Computed values

Formula  System  Theory  Result
gaseous [Sr(Me-amd)2]2  Me-amd: N,N'-dimethylacetamidinato  PBE0-D3(BJ)  closest Sr-N separation between the central atom and its ligands 2.496 angstrom; longest center-to-ligand Sr-N distance 2.712 angstrom; intrinsic atomic orbital partial charge on the central strontium 1.77 e; net Bader charge on the Sr center 1.61 e; central atom–central atom distance 3.383 angstrom
gaseous Sr(guan)2  guan: N,N'-diisopropyl-2-dimethylamidoguanidinato  PBE0-D3(BJ)  closest Sr-N separation between the central atom and its ligands 2.475 angstrom; longest center-to-ligand Sr-N distance 2.501 angstrom; intrinsic atomic orbital partial charge on the central strontium 1.79 e; net Bader charge on the Sr center 1.62 e